optB88-vdW//r2SCAN+rVV10 gives the reaction Hf(NMe2)4 → C8H23HfN4* + H* (by C-H scission; Hf(NMe2)4 = tetrakis(dimethylamido)hafnium) at a full inhibitor layer of octylphosphonic acid (bound by OctPO3H2 → PC8H18O3* + ½ H2; 5.4 per nm²), less one molecule per cell, on clean W(110) (1.48 nm² cell) (remark: not checked against measurements; from a constrained structure, not a true saddle; the inhibitors move aside, over an unknown barrier; the reference layer relaxed to a lower form) a transition-state energy referenced to the reactants at infinite separation of 6.08 eV, a surface reaction barrier starting from the adsorbed state of 6.82 eV and a ΔE_TS, inhibited minus uninhibited surface, each at its best site of 9.00 eV.

transition-state theory on r2SCAN+rVV10 gives the reaction NH2* + APTES → C9H22NO3Si* + NH3 (APTES = (3-aminopropyl)triethoxysilane) on amorphous Si3N4 film surface with NH2 and NH site densities of 4.3 and 4.3 nm⁻², respectively (1.16 nm² cell, gas at 10 Pa) (remark: this method missed its lab check on sticking probabilities; a higher saddle may lie on the way; crowded by its periodic images; its edge-sharing tetrahedra may be unusually reactive; one patch of a glass that a learned potential made; the slab has a lower form) a log10 of the net rate per site in s⁻¹ at 150 °C, ignoring competing reactions of -9.0, a log10 of the net rate per site in s⁻¹ at 250 °C, ignoring competing reactions of -8.0, a log10 of the net rate per site in s⁻¹ at 350 °C, ignoring competing reactions of -7.4 and a log10 of the net rate per site in s⁻¹ at 450 °C, ignoring competing reactions of -6.9.

transition-state theory on rev-vdW-DF2//r2SCAN+rVV10 gives the reaction O-H* + InCp → O-In* + CpH (InCp = (cyclopentadienyl)indium) at a full inhibitor layer of (dimethylamino)trimethylsilane (bound by SiMe3(NMe2) + H* → SiC3H9* + C2H7N; 2.5 per nm²) on amorphous HfO2 with 6.7 OH per nm² (1.19 nm² cell, gas at 10 Pa) (remark: not checked against measurements; one patch of a glass that a learned potential made; with estimated vibrations) a log10 of the net rate per site in s⁻¹ at 150 °C, ignoring competing reactions of -6.7, a log10 of the net rate per site in s⁻¹ at 250 °C, ignoring competing reactions of -5.3 and a log10 of the net rate per site in s⁻¹ at 350 °C, ignoring competing reactions of -4.4.

transition-state theory on HSE06-D3(BJ)//r2SCAN+rVV10 predicts that the reaction MoCl5 → MoCl4* + Cl* at a full inhibitor layer of butylphosphonic acid (bound by BuPO3H2 → PC4H10O3* + H*; 2.8 per nm²) on OH-terminated wz-CoO(0001), 5.7 bridge-bonded OH per nm², a model for cobalt's native oxide (1.40 nm² cell, gas at 10 Pa) (remark: not checked against measurements; from a constrained structure, not a true saddle; with estimated vibrations) has a decadic logarithm of the rate coefficient in s⁻¹ for reaction out of the adsorbed state at 400 °C of 3.4.

transition-state theory on r2SCAN+rVV10 predicts that bis(ethylcyclopentadienyl)ruthenium adsorbed on a full inhibitor layer of bis(dimethylamino)dimethylsilane (bound by SiMe2(NMe2)2 + H* → SiC4H12N* + C2H7N; 2.0 per nm²), less one molecule per cell, on amorphous MoO3 with 4.1 × 10¹⁴ OH/cm² (model of Mo native oxide) (1.46 nm² cell, gas at 10 Pa) (remark: not checked against measurements; one patch of a glass that a learned potential made; the adsorbed precursor is ionized, so this holds only at about one per cell; with estimated vibrations) has a lg θ_eq for molecular adsorption at 250 °C, with no reactions considered of -5.3.

optB88-vdW//r2SCAN+rVV10 predicts that MoCl5 adsorbed on a full inhibitor layer of butanal (bound by butanal → C4H7O* + ½ H2; 5.4 per nm²) on clean Pt(111) (1.67 nm² cell) (remark: not checked against measurements; the adsorbed precursor is ionized, so this holds only at about one per cell; the reference layer relaxed to a lower form) has an E_ads of the molecule (negative = bound) of -1.02 eV.

ωB97M-V//r2SCAN+rVV10 predicts that H2 adsorbed on a full inhibitor layer of (dimethylamino)dimethyl(octyl)silane (bound by SiMe2(nOct)(NMe2) + H* → SiC10H23* + C2H7N; 2.7 per nm²) on amorphous Al2O3 surface bearing 7.2 OH groups per nm² (1.11 nm² cell) (remark: r2SCAN+rVV10 missed its lab check on layers' densities and losses; includes a surface proton's move; one patch of a glass that a learned potential made; the slab has a lower form) has an E_ads of the molecule (negative = bound) of -0.21 eV.

r2SCAN+rVV10 predicts that the reaction MoOCl(μ-O)* + H2 → MoHO(μ-O)* + HCl on Si(100)-(2×1), with one H on each dimer atom, carrying the product of Si-H* + MoO2Cl2 → Si-MoO2Cl* + HCl (with one of its O inserted into a bond of the surface) (1.18 nm² cell) (remark: not checked against measurements; the precursor's own reaction is doubtful) has a by-product desorption energy of 0.58 eV.

r2SCAN+rVV10 predicts that the reaction Ru(tmm)(CO)3 → Ru(tmm)(CO)2* + CO* (Ru(tmm)(CO)3 = tricarbonyl(trimethylenemethane)ruthenium) at a full inhibitor layer of butyltrihydroxysilane (bound by Si(nBu)(OH)3 → SiC4H11O3* + ½ H2; 5.1 per nm²), less one molecule per cell, on bare Ru(0001) (1.57 nm² cell) (remark: the reference layer relaxed to a lower form) has a reacting Ru-C distance at the transition state (shorter of two) of 2.41 Å, a longer reacting Ru-C distance at the transition state of 3.01 Å and a transition-state Ru–Ru separation at the reaction centre of 3.60 Å.

r2SCAN+rVV10 predicts that the reaction Ru(EtCp)(NC4H4) → Ru(EtCp)* + NC4H4* (Ru(EtCp)(NC4H4) = (ethylcyclopentadienyl)(pyrrolyl)ruthenium) on clean (100) surface of TiN (1.16 nm² cell) (remark: not checked against measurements) has an annealed-surface reaction energy, separated reactants to adsorbed products of -2.56 eV.

transition-state theory on optB88-vdW//r2SCAN+rVV10 gives bis(ethylcyclopentadienyl)ruthenium adsorbed on a full inhibitor layer of 1-hexene (bound by BuCHCH2 → C6H11* + ½ H2; 2.7 per nm²), less one molecule per cell, on clean Cu(111) (1.48 nm² cell, gas at 10 Pa) (remark: not checked against measurements; the inhibitors move aside, over an unknown barrier; with estimated vibrations) a lg θ_eq for molecular adsorption at 250 °C, with no reactions considered of -1.6.

transition-state theory on optB88-vdW//r2SCAN+rVV10 gives the reaction Ru(chd)(CO)3 → Ru(CO)3* + chd* (Ru(chd)(CO)3 = tricarbonyl(1,3-cyclohexadiene)ruthenium) on disordered RuO2 adlayer on Ru(0001) with surface OH coverage of 3.8 per nm² (model of native RuOx on Ru) (1.57 nm² cell, gas at 10 Pa) (remark: r2SCAN+rVV10 missed its lab check on sticking probabilities; a by-product's leaving isn't counted; a lower, reacted state exists; its electronic state is in doubt; one patch of a glass that a learned potential made; the product can fall back, so it assumes a further step that takes 1 s; the saddle may be that of another motion; with estimated vibrations) a log10 of the net rate per site in s⁻¹ at 150 °C, ignoring competing reactions of -8.6, a log10 of the net rate per site in s⁻¹ at 250 °C, ignoring competing reactions of -8.1, a log10 of the net rate per site in s⁻¹ at 350 °C, ignoring competing reactions of -9.3 and a log10 of the net rate per site in s⁻¹ at 450 °C, ignoring competing reactions of -10.2.

transition-state theory on HSE06-D3(BJ)//r2SCAN+rVV10 predicts that the reaction O-[C3H9Si]* + Y(MeCp)3 → O-Y(MeCp)2* + [C3H9Si]MeCp (Y(MeCp)3 = tris(methylcyclopentadienyl)yttrium) at a full inhibitor layer of (dimethylamino)trimethylsilane (bound by SiMe3(NMe2) + H* → SiC3H9* + C2H7N; 2.8 per nm²) on amorphous SiO2 surface bearing 4.1 OH groups per nm² (1.45 nm² cell, gas at 10 Pa) (remark: not checked against measurements; a higher saddle may lie on the way; a spectator ligand has slipped on or left its metal; one patch of a glass that a learned potential made; the slab has a lower form; with estimated vibrations) has a log10 of the net rate per site in s⁻¹ at 150 °C, ignoring competing reactions of -39.2, a log10 of the net rate per site in s⁻¹ at 250 °C, ignoring competing reactions of -32.2 and a log10 of the net rate per site in s⁻¹ at 350 °C, ignoring competing reactions of -27.5.

transition-state theory on optB88-vdW//r2SCAN+rVV10 predicts that the reaction Mo(PhEt)2 → C16H19Mo* + H* (by C-H scission; Mo(PhEt)2 = bis(ethylbenzene)molybdenum) on a-WO3 surface (4.1 OH nm⁻²) representing the native oxide of tungsten (1.46 nm² cell, gas at 10 Pa) (remark: r2SCAN+rVV10 missed its lab check on sticking probabilities; a lower path may exist; an electron probably moves on adsorption; an upper limit; one patch of a glass that a learned potential made; the adsorbed molecule is an ion; with estimated vibrations) has a decadic logarithm of the rate coefficient in s⁻¹ for reaction out of the adsorbed state at 250 °C of -20.6.

r2SCAN+rVV10 predicts that (1,3-cyclohexadiene)(p-cymene)ruthenium adsorbed on clean Co(0001) (1.47 nm² cell) (remark: a lower, reacted state exists) has a change in the cell's dipole moment on adsorption (positive if its positive end points outward) of 1.25 e Å, a work-function shift on adsorption of -1.53 eV, a ΔZPE for adsorption of -0.11 eV and a ΔS_ads (harmonic, 250 °C, 1 bar) of -209 J/(mol K).

rev-vdW-DF2//r2SCAN+rVV10 gives an inhibitor layer of iodoethane (bound by EtI → C2H5* + I*) on clean Mo(110) (1.54 nm² cell) (remark: r2SCAN+rVV10 missed its lab check on layers' densities and losses) a saturation uptake per unit area, until sites run out or further molecules gain over 1.8 eV less than the first of 2.6 molecules per nm².

transition-state theory on HSE06-D3(BJ)//r2SCAN+rVV10 gives the reaction O-H* + MoCl5 → O-MoCl4* + HCl on Si0.5Ge0.5(100) carrying OH on the Si and H on the Ge of each dimer, alternately on either side of the row (1.22 nm² cell, gas at 10 Pa) (remark: r2SCAN+rVV10 missed its lab check on sticking probabilities; its electronic state is in doubt; one random arrangement of the alloy) an Arrhenius activation energy at 250 °C, relative to the adsorbed state of 0.53 eV and a decadic logarithm of the rate coefficient in s⁻¹ for reaction out of the adsorbed state at 250 °C of 7.2.

transition-state theory on r2SCAN+rVV10 (no better than guessing on published processes) predicts that the initial uptake of bis(ethylcyclopentadienyl)ruthenium with no inhibitor on bare Ru(0001) versus hydroxylated wurtzite ZnO(0001), with 5.6 bridging OH per nm² (precursor at 10 Pa) (remark: this method missed its lab check on sticking probabilities; first steps on ideal surfaces, not a film's selectivity; the limits are for a further step that takes 1 s or no time; this approach missed its lab check on selectivity; uptake on Ru(0001) may be too high; uptake on ZnO may be too high) has a lower estimate of log10 of the relative uptake rate, Ru(0001) vs. ZnO, at T = 250 °C of 9.2, a lower estimate of log10 of the relative uptake rate, Ru(0001) vs. ZnO, at T = 350 °C of 8.5, an orders of magnitude by which uptake on Ru(0001) is faster than on ZnO at 250 °C, upper limit of 11.3 and an orders of magnitude by which uptake on Ru(0001) is faster than on ZnO at 350 °C, upper limit of 11.3.

transition-state theory on optB88-vdW//r2SCAN+rVV10 gives the reaction Mo(PhEt)2 → Mo(PhEt)* + PhEt (Mo(PhEt)2 = bis(ethylbenzene)molybdenum) on amorphous InGaZnO4 with 6.9 OH per nm² (1.16 nm² cell, gas at 10 Pa) (remark: not checked against measurements; one patch of a glass that a learned potential made; the slab has a lower form) an Arrhenius activation energy for product desorption into the gas phase at 250 °C of 0.60 eV and a log10 k_des (k_des in s⁻¹) for the gaseous product at 250 °C of 10.9.

rev-vdW-DF2//r2SCAN+rVV10 gives the reaction Ru(EtCp)2 → Ru(EtCp)* + EtCp* (Ru(EtCp)2 = bis(ethylcyclopentadienyl)ruthenium) at a full inhibitor layer of aniline (bound by aniline → C6H6N* + ½ H2; 3.0 per nm²) on bare Rh(111) (0.99 nm² cell) (remark: not checked against measurements; an unconfirmed saddle; crowded by its periodic images; its electronic state is in doubt; r2SCAN+rVV10's magnetism here may be an artefact; the inhibitors move aside, over an unknown barrier) a surface reaction barrier starting from the adsorbed state of 4.10 eV.

transition-state theory on rev-vdW-DF2//r2SCAN+rVV10 gives the reaction MoCl5 → MoCl4* + Cl* at a full inhibitor layer of butanethiol (bound by BuSH + OH* → C4H9S* + H2O; 5.8 per nm²) on hydroxyl-covered hexagonal La2O3(0001) (OH coverage 10.0 nm⁻²) (1.20 nm² cell, gas at 10 Pa) (remark: not checked against measurements; a structure isn't fully relaxed; a surface atom is drawn up, over an unknown barrier; from a constrained structure, not a true saddle; the slab has a lower form; the surface has many forms, and lower ones may exist; with estimated vibrations) a decadic logarithm of the rate coefficient in s⁻¹ for reaction out of the adsorbed state at 400 °C of -18.0.

transition-state theory on optB88-vdW//r2SCAN+rVV10 (no better than guessing on published processes) predicts that the initial uptake of tetrakis(dimethylamido)hafnium with no inhibitor on θ-TaN(0001), with a full layer of NH in the places of the next N versus amorphous HfO2 with 6.7 OH per nm² (precursor at 10 Pa) (remark: r2SCAN+rVV10 missed its lab check on sticking probabilities; first steps on ideal surfaces, not a film's selectivity; one patch of a glass that a learned potential made; this approach missed its lab check on selectivity) has a log10 of the uptake rate on NH-covered TaN over that on HfO2 at 150 °C of -9.3, a log10 of the uptake rate on NH-covered TaN over that on HfO2 at 250 °C of -9.6 and a log10 of the uptake rate on NH-covered TaN over that on HfO2 at 350 °C of -9.8.

r2SCAN+rVV10 predicts that the reaction [C4H9S]* + Hf(NMe2)4 → NMe2* + [C4H9S]Hf(NMe2)3 (Hf(NMe2)4 = tetrakis(dimethylamido)hafnium) at a full inhibitor layer of butanethiol (bound by BuSH → C4H9S* + H*; 4.4 per nm²) on bare NiSi(010), in the setting Pnma, whose b is the shortest axis (1.13 nm² cell) (remark: not checked against measurements; from a constrained structure, not a true saddle; the slab has a lower form) has a transition-state energy referenced to the reactants at infinite separation of 3.34 eV.